{"compound": "HfMoWTiO8", "space_group": "Pmmm", "system": "+2% biaxial strain in the (100) plane", "method": "LAK", "remark": "doubtful: the cells may be in different spin or electronic states, so their differences needn't come from the stated change", "net magnetization [μB per atom]": 0.20}
{"compound": "Mn2GaAlPb2", "space_group": "P4mm", "system": "on the lattice of Mn2GaAlSn2", "method": "GGA-PBEsol", "net magnetization [μB per atom]": 0.70}
{"compound": "Rb4Fe3ZnF12", "space_group": "R-3m", "method": "PBE+U", "net magnetization [μB per atom]": 0.60}
{"compound": "PrSbTe", "space_group": "P4/nmm", "method": "WC", "net magnetization [μB per atom]": 0.63}
{"compound": "hexagonal gadolinium oxide", "space_group": "P-3m1", "method": "r2SCANh", "net magnetization [μB per atom]": 2.80}
{"compound": "Ca3Mn2O7", "space_group": "Cmcm", "system": "-1.2% biaxial strain in the (001) plane", "method": "GGA-PBEsol", "net magnetization [μB per atom]": 0.50}
{"compound": "MoMn", "space_group": "Cmmm", "system": "+1% uniaxial strain along [100], other dimensions held", "method": "GGA-PBEsol", "net magnetization [μB per atom]": 0.68}
{"compound": "FeCoB2", "space_group": "P2_1/m", "system": "+1.5% uniaxial strain along [010]", "method": "GGA-PBE", "net magnetization [μB per atom]": 0.26}